DFT results

Al2Co5In in Cmmm, No. 65 by PBEsol+DMFT -> largest local d moment surviving at long times in the paramagnet 1.680 μB, maximum equal-time d-shell moment 1.903 μB, quasiparticle mass enhancement 3.754
3R-MoS2 in R3m by PBEsol+DMFT -> largest local d moment surviving at long times in the paramagnet 0.000 μB, maximum equal-time d-shell moment 1.719 μB
AgInMnTe2 in I-4m2, No. 119 by PBEsol+DMFT -> largest local d moment surviving at long times in the paramagnet 4.709 μB, maximum equal-time d-shell moment 4.741 μB
Pt2Co3In3 in P-62m by PBEsol+DMFT -> largest local d moment surviving at long times in the paramagnet 1.237 μB, maximum equal-time d-shell moment 1.725 μB, quasiparticle mass enhancement 4.086
H6InMnV in P312, No. 149 by PBEsol+DMFT -> largest local d moment surviving at long times in the paramagnet 0.998 μB, maximum equal-time d-shell moment 1.930 μB
AlCu2Ti in P63/mmc, No. 194, +0.75% biaxial strain in the (0001) plane by PBEsol+DMFT -> largest local d moment surviving at long times in the paramagnet 0.142 μB, maximum equal-time d-shell moment 1.670 μB, quasiparticle mass enhancement 1.156
MnP-type SV, -1.6% uniaxial strain along [100] by PBEsol+DMFT -> largest local d moment surviving at long times in the paramagnet 0.443 μB, maximum equal-time d-shell moment 1.902 μB, quasiparticle mass enhancement 1.524
LiMnRu2 in R-3m, No. 166 by PBEsol+DMFT -> largest local d moment surviving at long times in the paramagnet 1.422 μB, maximum equal-time d-shell moment 2.425 μB, quasiparticle mass enhancement 2.190
C11b NbSi2, +4.5% shear strain between [100] and [001] by PBEsol+DMFT -> largest local d moment surviving at long times in the paramagnet 0.065 μB, maximum equal-time d-shell moment 1.721 μB, quasiparticle mass enhancement 1.065
V2Ta3W2C7 in R3m by PBEsol+DMFT -> largest local d moment surviving at long times in the paramagnet 0.259 μB, maximum equal-time d-shell moment 1.778 μB, quasiparticle mass enhancement 1.117
Ga3MgRh4 in Cmmm, No. 65 by PBEsol+DMFT -> largest local d moment surviving at long times in the paramagnet 0.000 μB, maximum equal-time d-shell moment 1.129 μB, quasiparticle mass enhancement 1.087
Co3Ni4 in I4/mmm, No. 139, at 6 GPa by PBEsol+DMFT -> largest local d moment surviving at long times in the paramagnet 0.960 μB, maximum equal-time d-shell moment 1.631 μB, quasiparticle mass enhancement 2.198